DFT results

1. vacancy of oxygen at the 180-degree domain wall on (010) in polar orthorhombic (Pca21) HfO2, tetragonal order parameter of opposite sign on the two sides, polar layers in registry, local Pbca stacking, charge q = +2, defect at (0.25, 0.75, 0.25) referred to the nonpolar parent cell, O site (CN 3), 106 Å² of wall per defect, wall moves by O shifting across the cation plane: r²SCAN on r²SCAN+rVV10 geometries (remark: not checked against measurements) domain-wall propagation barrier in the absence of the defect, at equal wall area 1.609 eV
2. vacancy of oxygen at the 180-degree domain wall on (010) in polar orthorhombic (Pca21) Hf0.5Zr0.5O2, cations ordered in alternating (001) layers, Pbca-type wall reversing the tetragonal pattern but keeping polar-layer registry, q = +1 defect on a 4-coordinate O site, (0.25, 0.25, 0.25) in the paraelectric parent cell, one per 53 Å² of wall, switching path with O going through the cation plane: PBEsol on r²SCAN+rVV10 geometries (remark: not checked against measurements) domain-wall propagation barrier in the absence of the defect, at equal wall area 0.729 eV
3. Y substituting for Hf paired with an O vacancy at the 180° domain wall on (010) in polar orthorhombic (Pca2₁) Hf0.5Zr0.5O2, Pbca-like wall with tetragonal mode reversed and polar layers in registry, layered cation order along c, q = +1, defect pair at (0, 0, 0) and (-0.25, -0.25, 0.25) in the nonpolar parent cell, 3-fold coordinated O site, one pair per 53 Å² of wall, wall motion with O passing through the cation plane: r²SCAN on r²SCAN+rVV10 geometries (remark: not checked against measurements) domain-wall propagation barrier in the absence of the defect, at equal wall area 0.774 eV
4. La in place of Hf paired with a vacancy of O at the 180° domain wall on (010) in polar orthorhombic (Pca21) HfO2, with the tetragonal pattern reversed and the polar layers in register, which is locally Pbca, charge +1, defect at (0, 0, 0) and (0.25, -0.25, 0.25) of the non-polar parent's cell, 3-fold O site, one defect per 53 Å² of wall, wall moving with oxygen crossing the cation plane: LDA on r²SCAN+rVV10 geometries (remark: not checked against measurements) domain-wall propagation barrier in the absence of the defect, at equal wall area 0.840 eV
5. Al in place of Hf paired with a vacancy of O at the 180° domain wall on (010) in polar orthorhombic (Pca21) HfO2, with the tetragonal pattern reversed and the polar layers in register, which is locally Pbca, charge +1, defect at (0, 0, 0) and (0.25, -0.25, -0.25) of the non-polar parent's cell, 3-fold O site, one defect per 53 Å² of wall, wall moving with oxygen staying in its cation tetrahedron: PBEsol on r²SCAN+rVV10 geometries (remark: not checked against measurements) domain-wall propagation barrier in the absence of the defect, at equal wall area 1.937 eV
6. Y substituting for Hf paired with an O vacancy at the 180° domain wall on (010) in polar orthorhombic (Pca2₁) HfO2, same tetragonal distortion in both domains, no polar-layer offset, q = +1, complex at nonpolar parent coordinates (0, 0, 0) and (-0.25, -0.25, 0.25), 3-coordinate O site, 53 Å² of DW per complex, DW motion without O leaving its cation tetrahedron: LDA on r²SCAN+rVV10 geometries (remark: not checked against measurements) domain-wall propagation barrier in the absence of the defect, at equal wall area 0.191 eV
7. Al substituting for Hf paired with an O vacancy at the 180° domain wall on (110) in polar orthorhombic (Pca2₁) Hf0.5Zr0.5O2, with the tetragonal pattern reversed and the polar layers in register, cations ordered in planes that alternate along c, charge +1, defect at (0, 0, 0) and (0.25, -0.25, 0.25) of the non-polar parent's cell, 3-fold O site, one defect per 74 Å² of wall, wall moving with oxygen crossing the cation plane: LDA on r²SCAN+rVV10 geometries (remark: not checked against measurements; depends on the cell's width) domain-wall propagation barrier in the absence of the defect, at equal wall area 0.257 eV